First-principles data

At the PBEsol ΔSCF on r2SCAN+rVV10 geometries level, a surface Co atom (bonded to 9 Co, and to Cl of the adsorbate; level with the adsorbate-free surface's top heavy atom; one of 8 alike) beside reacted WCl6 (split into Cl4W (on Co) and 2 × Cl (on Co)) on bare Co(0001) slab (surface coverage 1.19 nm⁻²) (remark: its lab check passed, but had no case like this; other products may be lower; about the mean of a spin-split line) shows a core-level Co 2p3/2 binding-energy shift (relative to the substrate's own line) of -0.25 eV.